Calculated properties

According to ωB97M-V/SMD//B3LYP-D4 with no outer waters, AsO$_2$(H$_3$SiO$_4$)$_2$⁻ (aq) (tetrahedral, singlet, ligand bound by 2 O, protonated at O ×6; ligand, in any protonation state: silicate) has an IAO net charge q(As) of 2.13 e, a mean q$_{IAO}$ per H$_3$SiO$_4$ ligand of -0.54 e, a mean IAO charge per oxido ligand of -1.03 e and a most positive H atomic charge (IAO) of 0.433 e.